Computed values

MACE-MPA-0 (machine-learned potential) gives hafnium tin nitride (Hf₅SnN₆) (C2/m) ((010) in-plane biaxial strain of -2.4%) an energy relative to the unstrained cell of 12.35 meV/atom and a mean in-plane stress, positive in tension of -7.443 GPa. PBE+D3(BJ) gives W₃MoS₄Se₄ (P3m1) a lattice constant a of 3.212 Å, a lattice constant c of 24.87 Å, a density of 8.157 g/cm³, a mean distance to the nearest neighbour of 2.459 Å, a shortest distance from S to its first shell of neighbours of 2.405 Å and a longest distance from S to its first shell of neighbours of 2.421 Å.